Relaxed structures from a DFT study of Na on Zr's site in HfZrO4 (P-1)

They can include metastable forms and reference structures, such as a clean host or a free molecule. Learned potentials proposed many of the starting structures, and made any amorphous part.

A periodic cell (Hf12NaO48Zr11, charge +1), relaxed in HSE06 with forces of up to 0.12 eV/Å left:
72
Lattice="-6.0065 5.1987 -5.2178 -6.0416 -5.2094 -5.2139 -3.3502 0.0228 10.493" pbc="T T T"
O -8.551 -0.884 -7.076
O -9.186 1.883 -7.057
Na -10.498 0.055 -6.657
Hf -7.352 -2.5 -6.294
O -6.308 -3.952 -5.174
O -11.026 -1.41 -5.167
O -6.263 1.269 -5.099
O -11.326 1.356 -4.986
O -8.172 3.322 -4.572
O -8.102 -1.754 -4.431
Hf -9.863 -2.796 -4.112
Hf -4.859 -2.747 -4.134
Hf -4.702 2.373 -4.077
Hf -9.919 2.439 -3.963
Zr -11.999 -0.234 -3.678
Zr -6.962 -0.213 -3.666
O -8.678 0.868 -3.438
O -5.476 3.757 -2.768
O -5.945 -3.814 -2.656
O -5.334 -1.311 -2.691
O -10.451 -1.342 -2.648
O -5.814 1.292 -2.466
O -10.93 1.344 -2.364
O -7.732 4.245 -1.866
O -12.795 -0.945 -1.799
O -7.662 -0.931 -1.811
O -2.472 -0.859 -1.797
Zr -14.444 0.226 -1.473
Zr -9.335 0.199 -1.479
Zr -4.245 0.199 -1.49
Hf -6.407 -2.453 -1.086
Hf -6.448 2.829 -1.069
O -3.079 1.784 -0.841
O -8.135 -3.553 -0.74
O -8.152 1.691 -0.747
O -10.012 -1.28 -0.056
O -4.859 -1.305 -0.086
O -5.366 1.213 0.135
O -10.459 1.268 0.208
O -7.231 -1.677 0.773
O -7.311 3.612 0.765
O -12.385 -1.575 0.935
Hf -8.879 -2.844 1.117
Hf -8.88 2.413 1.113
Zr -10.986 -0.24 1.541
Zr -6.051 -0.22 1.535
Zr -0.935 -0.245 1.534
O -2.68 0.809 1.784
O -7.656 -4.223 1.948
O -7.704 0.932 1.901
O -12.569 1.375 2.243
O -9.56 -1.346 2.545
O -9.542 3.866 2.538
O -4.514 -1.334 2.568
O -10.025 -3.862 2.752
O -10.007 1.32 2.816
O -4.939 1.367 2.782
O -6.826 -0.969 3.439
Zr -3.353 0.226 3.724
Zr -8.427 0.239 3.785
Hf -10.556 2.888 4.144
Hf -5.55 2.822 4.188
Hf -5.617 -2.397 4.255
O -7.252 1.73 4.533
O -7.214 -3.653 4.737
O -4.063 -1.27 5.15
O -9.111 3.96 5.147
O -9.159 -1.272 5.169
O -4.45 1.295 5.386
O -6.406 -1.659 6.08
Zr -5.156 -0.194 6.787
O -6.825 0.936 7.116

A periodic cell (Hf12NaO48Zr11, charge +1), relaxed in DD-RSH-CAM with forces of up to 0.14 eV/Å left:
72
Lattice="-6.0065 5.1987 -5.2178 -6.0416 -5.2094 -5.2139 -3.3502 0.0228 10.493" pbc="T T T"
O -8.572 -0.904 -7.097
O -9.178 1.851 -7.068
Na -10.515 0.043 -6.655
Hf -7.352 -2.51 -6.283
O -6.298 -3.944 -5.169
O -11.04 -1.421 -5.167
O -6.251 1.27 -5.093
O -11.318 1.355 -4.977
O -8.179 3.331 -4.585
O -8.114 -1.732 -4.449
Hf -9.861 -2.797 -4.11
Hf -4.854 -2.737 -4.134
Hf -9.918 2.445 -3.958
Zr -12.006 -0.237 -3.68
Zr -6.964 -0.211 -3.662
O -8.665 0.884 -3.419
O -5.492 3.75 -2.776
O -5.932 -3.813 -2.656
O -10.463 -1.333 -2.654
O -5.345 -1.31 -2.694
O -5.799 1.287 -2.458
O -10.915 1.35 -2.358
O -7.738 4.238 -1.875
O -12.802 -0.95 -1.811
O -7.671 -0.939 -1.826
O -2.481 -0.872 -1.816
Zr -14.438 0.229 -1.473
Zr -9.333 0.2 -1.483
Zr -4.239 0.196 -1.487
Hf -6.411 -2.453 -1.084
Hf -6.457 2.822 -1.07
O -3.063 1.752 -0.809
O -8.128 -3.563 -0.724
O -8.147 1.678 -0.731
O -10.02 -1.278 -0.062
O -4.87 -1.308 -0.091
O -5.354 1.208 0.144
O -10.452 1.267 0.213
O -7.236 -1.668 0.762
O -7.319 3.617 0.755
O -12.38 -1.574 0.917
Hf -8.875 -2.843 1.12
Hf -8.88 2.414 1.116
Zr -10.984 -0.243 1.531
Zr -6.058 -0.217 1.535
Zr -0.936 -0.238 1.541
O -2.664 0.827 1.811
O -7.697 0.94 1.913
O -7.65 -4.218 1.959
O -12.561 1.371 2.239
O -9.573 -1.341 2.539
O -9.552 3.87 2.534
O -4.524 -1.325 2.561
O -10.012 -3.864 2.76
O -9.995 1.321 2.82
O -4.924 1.369 2.789
O -6.834 -0.971 3.426
Zr -3.348 0.228 3.727
Zr -8.425 0.24 3.784
Hf -10.555 2.896 4.142
Hf -5.555 2.823 4.188
Hf -5.622 -2.392 4.253
O -7.247 1.72 4.543
O -7.215 -3.647 4.737
O -4.072 -1.271 5.146
O -9.12 3.966 5.141
O -9.167 -1.273 5.167
O -4.438 1.296 5.392
O -6.411 -1.644 6.064
Hf -8.045 2.395 6.415
Zr -5.16 -0.192 6.789
O -6.814 0.95 7.134
